Computed values

formula & space group & system & theory & result \\
\hline
Li$_{5}$Ge$_{3}$Sb & Amm2 & - & r2SCAN & ratio of the two largest principal plasma energies (smaller/larger) 0.99; solar absorptance α$_{s}$ (flat surface) 29 %; visible light transmission (VLT) at 10 nm film thickness 44 %; plasmonic FOM (−Re ε/Im ε) at 633 nm 2.17; optical reflectivity at a wavelength of 633 nm 68 %; absolute reflectance anisotropy between polarizations at 633 nm 64 points \\
KNaCuAsS$_{4}$ & I$\bar{4}$ & - & r2SCAN+rVV10 & average volume per atom 22.5 Å³/atom \\
Be2SiO4 & R-3 & (21-31) surface & r2SCAN & surface formation energy 1.41 J m⁻² \\
BS & I4/m & - & r2SCAN & mass density 2.61 g cm⁻³; E$_{compound}$ − E$_{competing}$ phases 44 meV atom⁻¹; crystal binding energy relative to isolated atoms 4.98 eV per atom \\